DFT results

* Si/W(100), 1.2 × 10¹⁴ Si atoms/cm², lowest-energy position: rev-vdW-DF2 signed vertical distance of Si above the clean slab's top atoms 1.20 Å, nearest-neighbor Si–W distance 2.56 Å, atoms-in-molecules (AIM) charge of silicon -0.49 e